Computed values

crystal	symmetry	functional	formation energy per atom [eV atom⁻¹]
Rh<sub>3</sub>IrMo<sub>4</sub>	I4/mmm	PET-OMAD-S (machine-learned potential)	-0.2
In<sub>3</sub>Al<sub>2</sub>NAs<sub>4</sub>	Cm	HSE06 hybrid DFT	-0.4
Ti<sub>2</sub>ScKO<sub>6</sub>	Imm2	r2SCAN meta-GGA	-3.2
As<sub>4</sub>O<sub>7</sub>	P-1	r2SCAN meta-GGA	-1.2